Compound, System, Functional, Remark, Result
gas-phase reaction Ti(OMe)3(OEt) → Ti(OMe)3 + OEt, -, ωB97M(2)//PBE0-D3(BJ), not checked against measurements, bond dissociation energy at 298 K (as an enthalpy) 393.3 kJ mol⁻¹
gas-phase reaction AlH2Me → AlHMe + H, -, CCSD(T)//PBE0-D3(BJ), not checked against measurements, bond dissociation energy at 298 K (as an enthalpy) 356.1 kJ mol⁻¹
the gas-phase reaction Ru(CO)4(NMe3) → Ru(CO)3(NMe3) + CO, -, r2SCAN-D4//PBE0-D3(BJ), this method missed its lab check, bond dissociation energy at 298 K (as an enthalpy) 131.9 kJ mol⁻¹
gas-phase reaction AuCl(C2Me2) → AuCl + butyne, "C2Me2: 2-butyne, butyne: 2-butyne", CCSD(T)//PBE0-D3(BJ), -, bond dissociation energy at 298 K (as an enthalpy) 197.9 kJ mol⁻¹
the gas-phase reaction AlH2(OH) → AlH2 + OH, -, ωB97M-V//PBE0-D3(BJ), not checked against measurements, bond dissociation energy at 298 K (as an enthalpy) 547.3 kJ mol⁻¹; Gibbs energy change on reaction at 298 K and 1 bar 504 kJ mol⁻¹; Gibbs energy change on reaction at 500 K and 1 bar 475 kJ mol⁻¹; Gibbs energy change on reaction at 700 K and 1 bar 446 kJ mol⁻¹
gas-phase reaction Rh(C5Me5)(CO)2 → Rh(C5Me5)(CO) + CO, -, ωB97M-V//PBE0-D3(BJ), not checked against measurements; a ground state's spin is unsure, bond dissociation energy at 298 K (as an enthalpy) 208.3 kJ mol⁻¹; Gibbs energy change on reaction at 298 K and 1 bar 161 kJ mol⁻¹; Gibbs energy change on reaction at 500 K and 1 bar 128 kJ mol⁻¹; Gibbs energy change on reaction at 700 K and 1 bar 95 kJ mol⁻¹
gas-phase reaction SiH2Et2 → SiHEt2 + H, -, PBE0-D3(BJ), -, "bond dissociation energy at 298 K (as an enthalpy) 369.9 kJ mol⁻¹; reaction entropy ΔS_r (298 K, 1 bar) 125 J/(mol K)"
gas-phase reaction Ge(NCO)4 → Ge(NCO)3 + NCO, -, ωB97M(2)//PBE0-D3(BJ), not checked against measurements, bond dissociation energy at 298 K (as an enthalpy) 410.7 kJ mol⁻¹
the gas-phase reaction Hf(NMe2)4(PMe3) → Hf(NMe2)4 + PMe3, -, ωB97M-V//PBE0-D3(BJ), not checked against measurements, bond dissociation energy at 298 K (as an enthalpy) 49.8 kJ mol⁻¹; Gibbs energy change on reaction at 298 K and 1 bar -5 kJ mol⁻¹; Gibbs energy change on reaction at 500 K and 1 bar -43 kJ mol⁻¹; Gibbs energy change on reaction at 700 K and 1 bar -80 kJ mol⁻¹
gas-phase reaction GaHEt2 → GaHEt + Et, -, ωB97M-V//PBE0-D3(BJ), not checked against measurements, bond dissociation energy at 298 K (as an enthalpy) 293.2 kJ mol⁻¹; Gibbs energy change on reaction at 298 K and 1 bar 238 kJ mol⁻¹; Gibbs energy change on reaction at 500 K and 1 bar 198 kJ mol⁻¹; Gibbs energy change on reaction at 700 K and 1 bar 158 kJ mol⁻¹
gas-phase reaction TeMe(SiMe3) → TeMe + SiMe3, -, ωB97M(2)//PBE0-D3(BJ), spin-orbit coupling is treated only roughly, bond dissociation energy at 298 K (as an enthalpy) 282.9 kJ mol⁻¹
gas-phase reaction InCp → In + Cp, -, ωB97M(2)//PBE0-D3(BJ), not checked against measurements; spin-orbit coupling is treated only roughly, bond dissociation energy at 298 K (as an enthalpy) 322.3 kJ mol⁻¹
gas-phase reaction Pb(OH)2 → Pb(OH) + OH, -, ωB97M-V//PBE0-D3(BJ), not checked against measurements, bond dissociation energy at 298 K (as an enthalpy) 326.5 kJ mol⁻¹; Gibbs energy change on reaction at 298 K and 1 bar 284 kJ mol⁻¹; Gibbs energy change on reaction at 500 K and 1 bar 255 kJ mol⁻¹; Gibbs energy change on reaction at 700 K and 1 bar 226 kJ mol⁻¹
the gas-phase reaction Cr(PF3)4 → Cr(PF3)3 + PF3, -, CCSD(T)//PBE0-D3(BJ), a ground state's spin is unsure, bond dissociation energy at 298 K (as an enthalpy) 174.0 kJ mol⁻¹
gas-phase reaction PtCl2(tmeda) → PtCl2 + tmeda, tmeda: tetramethylethylenediamine, r2SCAN-D4//PBE0-D3(BJ), not checked against measurements; spin-orbit coupling is treated only roughly, bond dissociation energy at 298 K (as an enthalpy) 284.2 kJ mol⁻¹
gas-phase reaction AsH2(nPr) → AsH2 + nPr, -, r2SCAN-D4//PBE0-D3(BJ), -, bond dissociation energy at 298 K (as an enthalpy) 233.8 kJ mol⁻¹
gas-phase reaction GaH2(CF3) → GaH2 + CF3, -, ωB97M-V//PBE0-D3(BJ), not checked against measurements, bond dissociation energy at 298 K (as an enthalpy) 312.6 kJ mol⁻¹; Gibbs energy change on reaction at 298 K and 1 bar 268 kJ mol⁻¹; Gibbs energy change on reaction at 500 K and 1 bar 237 kJ mol⁻¹; Gibbs energy change on reaction at 700 K and 1 bar 208 kJ mol⁻¹
gas-phase reaction Si(OMe)3(dmae) → Si(OMe)3 + dmae, dmae: 2-dimethylaminoethoxo, r2SCAN-D4//PBE0-D3(BJ), not checked against measurements, bond dissociation energy at 298 K (as an enthalpy) 460.7 kJ mol⁻¹
gas-phase reaction ZnHF → ZnH + F, -, ωB97M(2)//PBE0-D3(BJ), -, bond dissociation energy at 298 K (as an enthalpy) 536.2 kJ mol⁻¹
gas-phase reaction FeCpH(CO)2 → FeCp(CO)2 + H, -, CCSD(T)//PBE0-D3(BJ), not checked against measurements; a large T1 diagnostic, bond dissociation energy at 298 K (as an enthalpy) 285.7 kJ mol⁻¹
gas-phase reaction GaH2(SiH3) → GaH(SiH3) + H, -, r2SCAN-D4//PBE0-D3(BJ), not checked against measurements, bond dissociation energy at 298 K (as an enthalpy) 317.7 kJ mol⁻¹
the gas-phase reaction TaEt2 → TaEt + Et, -, ωB97M-V//PBE0-D3(BJ), -, bond dissociation energy at 298 K (as an enthalpy) 299.9 kJ mol⁻¹; Gibbs energy change on reaction at 298 K and 1 bar 243 kJ mol⁻¹; Gibbs energy change on reaction at 500 K and 1 bar 204 kJ mol⁻¹; Gibbs energy change on reaction at 700 K and 1 bar 165 kJ mol⁻¹
gas-phase reaction CuCp(PF3) → CuCp + PF3, -, ωB97M-V//PBE0-D3(BJ), "this method missed its lab check; unsure, as CCSD(T) disagrees", bond dissociation energy at 298 K (as an enthalpy) 168.6 kJ mol⁻¹; Gibbs energy change on reaction at 298 K and 1 bar 117 kJ mol⁻¹; Gibbs energy change on reaction at 500 K and 1 bar 79 kJ mol⁻¹; Gibbs energy change on reaction at 700 K and 1 bar 42 kJ mol⁻¹
gas-phase reaction In(acnac) → In + acnac, acnac: 4-methylamino-3-penten-2-onato, PBE0-D3(BJ), not checked against measurements; spin-orbit coupling is treated only roughly, "bond dissociation energy at 298 K (as an enthalpy) 337.1 kJ mol⁻¹; reaction entropy ΔS_r (298 K, 1 bar) 144 J/(mol K)"
gas-phase reaction PEt → P + Et, -, PBE0-D3(BJ), -, "bond dissociation energy at 298 K (as an enthalpy) 262.7 kJ mol⁻¹; reaction entropy ΔS_r (298 K, 1 bar) 132 J/(mol K)"
gas-phase reaction ClF3 → ClF2 + F, -, r2SCAN-D4//PBE0-D3(BJ), not checked against measurements, bond dissociation energy at 298 K (as an enthalpy) 192.3 kJ mol⁻¹
the gas-phase reaction AsHMe2 → AsMe2 + H, -, r2SCAN-D4//PBE0-D3(BJ), -, bond dissociation energy at 298 K (as an enthalpy) 294.1 kJ mol⁻¹
gas-phase reaction B(SiH3)3 → B(SiH3)2 + SiH3, -, ωB97M(2)//PBE0-D3(BJ), not checked against measurements, bond dissociation energy at 298 K (as an enthalpy) 343.4 kJ mol⁻¹
gas-phase reaction InCl(NMe2)2 → In(NMe2)2 + Cl, -, PBE0-D3(BJ), not checked against measurements; a structure keeps a stray imaginary mode, "bond dissociation energy at 298 K (as an enthalpy) 380.8 kJ mol⁻¹; reaction entropy ΔS_r (298 K, 1 bar) 128 J/(mol K)"
the gas-phase reaction FeCpI(CO)2 → FeCp(CO)2 + I, -, ωB97M(2)//PBE0-D3(BJ), far from the other functionals, bond dissociation energy at 298 K (as an enthalpy) 247.0 kJ mol⁻¹
gas-phase reaction SbH2(NMe2) → SbH2 + NMe2, -, r2SCAN-D4//PBE0-D3(BJ), not checked against measurements, bond dissociation energy at 298 K (as an enthalpy) 179.3 kJ mol⁻¹
the gas-phase reaction SiF3(OtBu) → SiF2(OtBu) + F, -, ωB97M-V//PBE0-D3(BJ), -, bond dissociation energy at 298 K (as an enthalpy) 686.8 kJ mol⁻¹; Gibbs energy change on reaction at 298 K and 1 bar 642 kJ mol⁻¹; Gibbs energy change on reaction at 500 K and 1 bar 612 kJ mol⁻¹; Gibbs energy change on reaction at 700 K and 1 bar 581 kJ mol⁻¹